Task: estimate the transition-state theory on r2SCAN+rVV10 result for the reaction Si-OH + HF → Si-F + H2O of one molecule with one Si-OH bond in amorphous SiO2 with one OH group per six Si atoms (Si36O75H6 model) (scission of one typical 1.61 Å bond, first shell of attacked Si: 4 O, of departing O: 1 H + 1 Si, O-centered angle involving this bond 124°) (remark: not checked against measurements; the glass is a bond-switching model; the highest of 2 saddles; no tunnelling or back reaction).
Answer: log10 of the prefactor in s⁻¹ (including the zero-point term, 25 °C) 13.0, log10 of the rate constant in s⁻¹ (once the molecule is beside the bond, 400 °C) 3.5, log10 of the rate per bond in s⁻¹ (in equilibrium with the gas at 1 bar, 400 °C) 1.2, log10 of the prefactor in s⁻¹ (including the zero-point term, 400 °C) 12.5, log10 of the rate constant in s⁻¹ (once the molecule is beside the bond, 900 °C) 7.2 and log10 of the rate per bond in s⁻¹ (in equilibrium with the gas at 1 bar, 900 °C) 3.0

Q: What does ωB97X-D3(BJ) give for the transition state of the gas-phase abstraction Ru(dmbd)(CO)3 + H → Ru(CH3C(CH2)C(CH2)CH2)(CO)3 + H2 (doublet path; dmbd: 2,3-dimethylbutadiene)?
A: The C-H distance (breaking bond) is 1.33 Å, the C-H Mayer bond order (breaking bond) is 0.50, the H-H distance (forming bond) is 0.96 Å and the H-H Mayer bond order (forming bond) is 0.49.

Task: estimate the a collision-limit estimate on ωB97M-V//PBE0-D3(BJ) result for the gas-phase reaction NiBr → Ni + Br (remark: not checked against measurements; a ground state's spin is unsure).
Answer: log10 of an upper bound on the high-pressure rate constant in s⁻¹ (200 °C) -20.1, log10 of an upper bound on the high-pressure rate constant in s⁻¹ (300 °C) -14.0 and log10 of an upper bound on the high-pressure rate constant in s⁻¹ (400 °C) -9.7

Q: What does LC-ωPBE give for a dangling orbital on arsenic back-bonded to two Ga atoms close to where Al2O3 meets the As-terminated (001) face of GaAs (0.7 Å into the GaAs from interface 1, the upper As-terminated (001) face of GaAs against Al2O3, total charge 0, reaction: among the atoms of As• + HF, a step that breaks As-As, O-Al and F-H and forms As-H, As-As and Al-F) (remark: one path at one site in one model; a more direct path may be much lower; an end point may not be fully relaxed; may include a change elsewhere in the stack; not checked against measurements)?
A: The energy of the transition state relative to the neutral dangling bond alone and HF in the gas is 0.49 eV.

Task: estimate the scalar-relativistic r2SCAN result for the Sr–Xe pair (neutral atoms, isolated) (lowest-energy electronic state found).
Answer: highest occupied orbital energy (3.75 Å apart) -3.32 eV, highest occupied orbital energy (4 Å apart) -3.39 eV and highest occupied orbital energy (4.4 Å apart) -3.48 eV

Task: estimate the r²SCAN result for H in an interstitial position neighboring a vacant O site (H(i)–Va(O)) in θ-Al2O3 (charge -1, at a 3-fold site of O, Cs symmetry, local vibrational mode: the 2nd highest of 3).
Answer: harmonic wavenumber 1692 cm-1 and harmonic wavenumber (D in place of the defect's H) 1224 cm-1

Q: What does r2SCAN+rVV10 give for perovskite CaTiO3 with 2 N for O and 1 O vacancy in 8 formula units (lowest arrangement found, stress-free, space group P1, pseudocubic axes a ≤ b ≤ c) (remark: this method missed its lab check; the cell is polar, so this may be a frozen ferroelectric's response)?
A: The soft-mode frequency along a is 123 cm-1, the soft-mode frequency along b is 104 cm-1, the soft-mode frequency along c is 63 cm-1, the soft-mode share of the ionic permittivity along a is 0.17, the soft-mode share of the ionic permittivity along b is 0.42 and the soft-mode share of the ionic permittivity along c is 0.71.

Q: What does r2SCAN with spin–orbit coupling give for bcc Cs (relaxed using the r2SCAN functional)?
A: The mean Fermi velocity is 6.34 ×10⁵ m/s.

Q: What does rev-vdW-DF2 give for CH3CC(a) → CH3C(a) + C(a) on the ruthenium (10-11) surface?
A: The C-C distance in the transition state (breaking bond) is 1.88 Å, the magnitude of the transition state's imaginary frequency (rigid slab) is 384 cm-1, the net Bader charge on the adsorbate in the transition state is -0.93 e and the zero-point correction to the forward barrier is -0.06 eV.

Q: What does HSE06 on r2SCAN+rVV10 geometries give for polar orthorhombic Hf0.5Zr0.5O2 with Ce substituting for 6.25% of the cations ((111) film, biaxial strain ε = -1%, one Hf15Zr15Ce2O64 quasirandom cell, lowest-lying unconstrained +P to −P path found, 32 f.u.) (remark: not checked against measurements)?
A: The switching barrier is 39.8 meV per formula unit.

Task: estimate the scalar-relativistic r2SCAN result for an isolated pair of neutral Ne and Pd atoms (lowest electronic state found).
Answer: energy of the next electron configuration found above the lowest (2.4 Å apart) 0.80 eV and energy of the next electron configuration found above the lowest (2.6 Å apart) 0.78 eV

Q: What does transition-state theory on r2SCAN+rVV10 give for the reaction O-H* + Hf(MeCp)2Me(OMe) → O-Hf(MeCp)2Me* + MeOH (Hf(MeCp)2Me(OMe) = methoxo(methyl)bis(methylcyclopentadienyl)hafnium) at a full inhibitor layer of (dimethylamino)trimethylsilane (bound by SiMe3(NMe2) + H* → SiC3H9* + C2H7N; 2.5 per nm²), less one molecule per cell, on a-HfO2 (6.7 OH/nm²) (supercell area 1.19 nm², p_gas = 10 Pa) (remark: not checked against measurements; one patch of a glass that a learned potential made; with estimated vibrations)?
A: The log10 of the prefactor of the reaction from the adsorbed state in s⁻¹ (250 °C) is 9.5 and the log10 of the rate constant of the reaction from the adsorbed state in s⁻¹ (250 °C) is -5.3.

Q: What does r2SCAN+rVV10 give for the ligand transfer F* + SiCl4 → Cl* + SiFCl3, which hands Cl to a top Hf atom (originally bonded to 6 F) on HfF4(100) (1.52 nm² cell) (remark: this method missed its lab check on barriers)?
A: The activation barrier (from the adsorbed state) is 0.85 eV, the transition-state energy (relative to the separated reactants) is 0.24 eV, the reverse barrier (from the adsorbed products) is 0.97 eV and the overall barrier (largest rise from any state to a later one, desorption included) is 0.85 eV.

Q: What does B2GP-PLYP-D3(BJ)//ωB97X-D3(BJ) give for gaseous Ta(CH2Ph)Cl4 (name: (benzyl)tetrachlorotantalum) (remark: not checked against measurements)?
A: The vertical ionization energy is 8.89 eV, the adiabatic ionization energy is 8.22 eV, the vertical electron affinity is 1.83 eV, the adiabatic electron affinity is 2.10 eV and the anion vertical detachment energy is 2.31 eV.

Q: What does ωB97M-V/SMD//B3LYP-D4 give for the first transition state in the aqueous cleavage of the Si-O bond of Si(NH2)2(OH)-OSiH3 (a cluster model of silicon oxynitride) by water (helped by H3PO4) (3 further explicit waters, etchant at 1 mol/L, associative path; at this point: Si-O forms and H transfer) (remark: the vibrations don't confirm a saddle)?
A: The Si-O Wiberg bond order (bond to the leaving group) is 0.71, the intrinsic atomic orbital charge on the central Si is 1.82 e, the intrinsic atomic orbital charge on the leaving O is -1.02 e and the Si-O Wiberg bond order (forming bond) is 0.28.

Q: What does rev-vdW-DF2 give for the reaction Mo((CH3)3CN)* + O* → Mo(CH3C(CH2)(CH3)N)* + OH* on Mo(321)?
A: The C-H distance in the transition state (breaking bond) is 1.48 Å, the H-O distance in the transition state (forming bond) is 1.26 Å, the magnitude of the transition state's imaginary frequency (rigid slab) is 1445 cm-1, the net Bader charge on the adsorbate in the transition state is -1.72 e and the zero-point correction to the forward barrier is -0.17 eV.